Within GGA-PBEsol, Zn substituting for Ga (Zn$_\text{Ga}$) in GaLaPd$_{2}$ (R$\bar{3}$m) (sublattice concentration 1/8) is found to have a DOS near E$_{F}$ (about ±0.4 eV) of 0.536 states/eV per atom.
A neutral Pd-site vacancy (V$_\text{Pd}$) in Ga$_{2}$PdY (Cmcm) (32-atom simulation cell) was studied in r²SCAN, where its avg. 1NN radial relaxation around the defect (+ outward, − inward) equals -0.029 Å and its largest host-atom relaxation distance equals 0.137 Å.